| Compound | Symmetry | Case | Theory | Result | experimental value |
|---|---|---|---|---|---|
| VMoO₅ | P4/n, #85 | 600 K | r²SCAN+U+rVV10 | lattice thermal conductivity κL in the a direction 3.7 W m-1 K-1; lattice thermal conductivity along the b axis 3.7 W m-1 K-1; lattice thermal conductivity κl in the c direction 1.8 W m-1 K-1 | - |
| InAl2N3 | Cc | at 600 K | r²SCAN | lattice thermal conductivity κL in the a direction 24 W m-1 K-1; lattice thermal conductivity along the b axis 21 W m-1 K-1; lattice thermal conductivity κl in the c direction 26 W m-1 K-1 | - |
| ZnTiN₂ | I4̄2d, #122 | 600 K | r²SCAN | lattice thermal conductivity κL in the a direction 12 W m-1 K-1; lattice thermal conductivity along the b axis 12 W m-1 K-1; lattice thermal conductivity κl in the c direction 14 W m-1 K-1 | - |
| NiPdO₃ | R3̄, #148 | 600 K | r²SCAN+U | lattice heat conductivity 11 W m-1 K-1; κL (isotopically pure) 11 W m-1 K-1; κL at 100 nm grain size 7.3 W m-1 K-1; phononic thermal diffusivity 3.0 mm²/s; constant-volume volumetric heat capacity ρc_v 3.70 MJ/(m³ K); anharmonic phonon linewidth as a percentage of phonon frequency (weighted by heat capacity) 1.8 | - |
| RbPrS₂ | R3̄m, #166 | 600 K | r²SCAN+rVV10 | lattice heat conductivity 1.7 W m-1 K-1; κL (isotopically pure) 1.7 W m-1 K-1; κL at 100 nm grain size 1.4 W m-1 K-1; phononic thermal diffusivity 1.3 mm²/s; constant-volume volumetric heat capacity ρc_v 1.38 MJ/(m³ K); anharmonic phonon linewidth as a percentage of phonon frequency (weighted by heat capacity) 4.3 | - |
| TeO3 | Pnma | at 600 K | r²SCAN | lattice thermal conductivity κL in the a direction 19 W m-1 K-1; lattice thermal conductivity along the b axis 18 W m-1 K-1; lattice thermal conductivity κl in the c direction 18 W m-1 K-1 | - |
| Sm₂SiO₄Se | Pbcm, #57 | 600 K | r²SCAN | lattice thermal conductivity κL in the a direction 1.4 W m-1 K-1; lattice thermal conductivity along the b axis 2.0 W m-1 K-1; lattice thermal conductivity κl in the c direction 1.3 W m-1 K-1 | - |
| 10H-SiC | P3m1, #156 | 300 K | r²SCAN | lattice heat conductivity 350 W m-1 K-1; κL (isotopically pure) 390 W m-1 K-1; κL at 100 nm grain size 84 W m-1 K-1; phononic thermal diffusivity 160 mm²/s; constant-volume volumetric heat capacity ρc_v 2.14 MJ/(m³ K); anharmonic phonon linewidth as a percentage of phonon frequency (weighted by heat capacity) 0.13 | SiC (4H, P63mc): thermal conductivity = 4.9 W/(cm K), or 490 W/(m K) (300 K) |
| TeO₂ | C2/c, #15 | 600 K | r²SCAN+rVV10 | lattice thermal conductivity κL in the a direction 2.5 W m-1 K-1; lattice thermal conductivity along the b axis 1.3 W m-1 K-1; lattice thermal conductivity κl in the c direction 5.4 W m-1 K-1 | - |
| Sr₂GaGeN | P2₁/m, #11 | 300 K | r²SCAN | lattice thermal conductivity κL in the a direction 3.4 W m-1 K-1; lattice thermal conductivity along the b axis 5.5 W m-1 K-1; lattice thermal conductivity κl in the c direction 2.5 W m-1 K-1 | - |
| ordered Hg₀.₅Cd₀.₅Te | P3m1, #156 | 300 K | r²SCAN+rVV10 | lattice heat conductivity 0.93 W m-1 K-1; κL (isotopically pure) 0.94 W m-1 K-1; κL at 100 nm grain size 0.70 W m-1 K-1; phononic thermal diffusivity 0.80 mm²/s; constant-volume volumetric heat capacity ρc_v 1.17 MJ/(m³ K); anharmonic phonon linewidth as a percentage of phonon frequency (weighted by heat capacity) 6.0 | - |
| La₃MgAlSe₇ | P6₃, #173 | 600 K | r²SCAN+rVV10 | lattice heat conductivity 0.83 W m-1 K-1; κL (isotopically pure) 0.83 W m-1 K-1; κL at 100 nm grain size 0.70 W m-1 K-1; phononic thermal diffusivity 0.52 mm²/s; constant-volume volumetric heat capacity ρc_v 1.58 MJ/(m³ K); anharmonic phonon linewidth as a percentage of phonon frequency (weighted by heat capacity) 3.9 | - |
| Ge₂ON₂ | Imm2, #44 | 300 K | r²SCAN | lattice thermal conductivity κL in the a direction 85 W m-1 K-1; lattice thermal conductivity along the b axis 49 W m-1 K-1; lattice thermal conductivity κl in the c direction 45 W m-1 K-1 | - |
| La3CoO6 | Cmc21 | at 300 K | r²SCAN+U | lattice heat conductivity 2.8 W m-1 K-1; κL (isotopically pure) 2.8 W m-1 K-1; κL at 100 nm grain size 2.0 W m-1 K-1; phononic thermal diffusivity 1.3 mm²/s; constant-volume volumetric heat capacity ρc_v 2.20 MJ/(m³ K); anharmonic phonon linewidth as a percentage of phonon frequency (weighted by heat capacity) 2.8 | - |
| VS | P6₃/mmc, #194 | 300 K | r²SCAN | lattice heat conductivity 23 W m-1 K-1; κL (isotopically pure) 23 W m-1 K-1; κL at 100 nm grain size 12 W m-1 K-1; phononic thermal diffusivity 9.7 mm²/s; constant-volume volumetric heat capacity ρc_v 2.35 MJ/(m³ K); anharmonic phonon linewidth as a percentage of phonon frequency (weighted by heat capacity) 0.88 | - |
| SrThP₂S₈ | P4₂/mbc, #135 | 300 K | r²SCAN+rVV10 | lattice heat conductivity 1.9 W m-1 K-1; κL (isotopically pure) 1.9 W m-1 K-1; κL at 100 nm grain size 1.0 W m-1 K-1; phononic thermal diffusivity 1.3 mm²/s; constant-volume volumetric heat capacity ρc_v 1.44 MJ/(m³ K); anharmonic phonon linewidth as a percentage of phonon frequency (weighted by heat capacity) 2.1 | - |
| Sr₂P₂Se₆ | P2₁/c, #14 | 300 K | r²SCAN+rVV10 | lattice thermal conductivity κL in the a direction 1.3 W m-1 K-1; lattice thermal conductivity along the b axis 1.2 W m-1 K-1; lattice thermal conductivity κl in the c direction 1.6 W m-1 K-1 | - |
| AgGa₅S₈ | P4̄2m, #111 | 600 K | r²SCAN | lattice heat conductivity 1.8 W m-1 K-1; κL (isotopically pure) 1.8 W m-1 K-1; κL at 100 nm grain size 1.4 W m-1 K-1; phononic thermal diffusivity 0.96 mm²/s; constant-volume volumetric heat capacity ρc_v 1.84 MJ/(m³ K); anharmonic phonon linewidth as a percentage of phonon frequency (weighted by heat capacity) 3.9 | - |
| La₂CuS₄ | P2₁/c, #14 | 300 K | r²SCAN | lattice heat conductivity 0.58 W m-1 K-1; κL (isotopically pure) 0.58 W m-1 K-1; κL at 100 nm grain size 0.53 W m-1 K-1; phononic thermal diffusivity 0.33 mm²/s; constant-volume volumetric heat capacity ρc_v 1.73 MJ/(m³ K); anharmonic phonon linewidth as a percentage of phonon frequency (weighted by heat capacity) 5.7 | - |
| Mg₈Mn₃O₁₁ | R3̄m, #166 | 300 K | r²SCAN+U | lattice heat conductivity 12 W m-1 K-1; κL (isotopically pure) 13 W m-1 K-1; κL at 100 nm grain size 9.6 W m-1 K-1; phononic thermal diffusivity 3.7 mm²/s; constant-volume volumetric heat capacity ρc_v 3.29 MJ/(m³ K); anharmonic phonon linewidth as a percentage of phonon frequency (weighted by heat capacity) 1.5 | - |
| KYP₄O₁₂ | C2/c, #15 | 300 K | r²SCAN | lattice thermal conductivity κL in the a direction 1.4 W m-1 K-1; lattice thermal conductivity along the b axis 1.3 W m-1 K-1; lattice thermal conductivity κl in the c direction 1.3 W m-1 K-1 | - |
| MgB₂O₄ | C2/c, #15 | 600 K | r²SCAN | lattice thermal conductivity κL in the a direction 7.6 W m-1 K-1; lattice thermal conductivity along the b axis 9.9 W m-1 K-1; lattice thermal conductivity κl in the c direction 15 W m-1 K-1 | - |
| Ca4SbNTe | Cmcm | at 600 K | r²SCAN+rVV10 | lattice thermal conductivity κL in the a direction 2.4 W m-1 K-1; lattice thermal conductivity along the b axis 1.3 W m-1 K-1; lattice thermal conductivity κl in the c direction 2.4 W m-1 K-1 | - |
| SrVO3 | P-1 | at 600 K | r²SCAN+U | lattice heat conductivity 1.6 W m-1 K-1; κL (isotopically pure) 1.6 W m-1 K-1; κL at 100 nm grain size 1.5 W m-1 K-1; phononic thermal diffusivity 0.58 mm²/s; constant-volume volumetric heat capacity ρc_v 2.66 MJ/(m³ K); anharmonic phonon linewidth as a percentage of phonon frequency (weighted by heat capacity) 7.8 | - |